Computed values

DD-PBE0 on HSE06 geometries run on zinc-blende SiGe in F-43m, Cr on Si's site, an ordered alloy, charge -1, spin 3/2, about C3v symmetry (remark: may be spin-contaminated) finished: spin population summed over all Cr atoms = 3.41 electrons, spin population summed over all Ge atoms = -0.34 electrons, spin population summed over all Si atoms = -0.07 electrons
DD-PBE0 on HSE06 geometries run on rutile germania in P4₂/mnm, Cr replacing Ge, charge -1, spin 3/2, about D2h symmetry finished: spin population summed over all Cr atoms = 2.81 electrons, spin population summed over all Ge atoms = 0.03 electrons, spin population summed over all O atoms = 0.16 electrons